Calculated properties

Compound & Space group & Theory & ρ [g cm⁻³] & Formation energy ΔE_cp relative to the most competing phases [meV atom⁻¹] & Atomization energy per atom [eV atom⁻¹] & DOS at the Fermi level [per eV per atom] \\
\hline
Fe2GdNi3 & P6/mmm, No. 191 & r²SCAN & 8.70 & 34 & 4.74 & 0.51 \\